1. SrIn2Se4 (No. 97): r2SCAN+rVV10 ρ 5.20 g cm⁻³, formation energy with respect to competing phases 43 meV/atom, cohesive energy 3.74 eV per atom